Formula  Method  Remark  Nearest S neighbor distance at the minimum-energy binding site [Å]  Δz from the clean surface's topmost atom, at the most stable binding site [Å]  Bader charge at the lowest-energy site [e]  Absolute Hirshfeld spin moment of the adatom at its most stable site [μ_B]
lone molybdenum atom on platinum (111) carrying 25% of a monolayer of sulfur  r²SCAN+rVV10  the adatom is metastable, as it's lower once it enters or rearranges the surface; the program warned about an electronic state; the added element's arrangement is assumed  2.22  0.17  1.34  0.00